Calculated properties

Calculations on CuMg2GaS4 (copper magnesium gallium sulfide) (space group I-42m, tetragonal) with HSE06 yield a ΔH_f of -1.14 eV per atom. Calculations on HfTi5N4 (hafnium titanium nitride) (space group C2/m, monoclinic) with r2SCAN+rVV10 yield a ΔH_f of -1.66 eV per atom. Calculations on YSbSe3 (space group P21/m, monoclinic) with HSE06+D3 yield a ΔH_f of -1.21 eV per atom. With r²SCAN, we obtain for Ru5Si3 (ruthenium silicide) (space group Pbam, orthorhombic) a ΔH_f of -0.46 eV per atom. With r²SCAN, we obtain for LiZr15N16 (lithium zirconium nitride) (space group Im-3m, cubic) (without spin polarization) a ΔH_f of -1.91 eV per atom. Calculations on Sr3Te4 (strontium telluride) (space group C2/m, monoclinic) with r2SCAN+rVV10 yield a ΔH_f of -1.63 eV per atom. Calculations on rhenium dioxide trifluoride (space group Cmce, orthorhombic) with r2SCAN+rVV10 yield a ΔH_f of -2.15 eV per atom. Calculations on LiCu23Ta8Se32 (space group P-42m) with r2SCANh yield a ΔH_f of -0.68 eV per atom. With r2SCAN+rVV10, we obtain for ZnBeO2 (zinc beryllium oxide) (space group Pna21, orthorhombic) a ΔH_f of -2.32 eV per atom. With r²SCAN, we obtain for Mg3Al4Ir(HPO4)4(PO4)4·8H2O (space group P1, triclinic) a ΔH_f of -2.01 eV per atom. Calculations on Ti4SnSb (titanium tin antimonide) (space group P-6m2, hexagonal) with r²SCAN yield a ΔH_f of -0.40 eV per atom. Calculations on B2 RhGd with r²SCAN yield a ΔH_f of -0.78 eV per atom. Experiment gives it a formation enthalpy of -0.75 eV/atom (298 K, high temperature calorimetry). Calculations on Cd4ZnSe5 (cadmium zinc selenide) (space group I-4, tetragonal) with HSE06 yield a ΔH_f of -0.78 eV per atom. Calculations on B2 ScCu (space group Pm-3m) with r²SCAN yield a ΔH_f of -0.27 eV per atom. With r²SCAN, we obtain for Tb5Pd2Sb (terbium palladium antimonide) (space group I4/mcm, tetragonal) a ΔH_f of -0.85 eV per atom. With r²SCAN, we obtain for Fe14GaGe (space group P4/mmm) a ΔH_f of 0.00 eV per atom.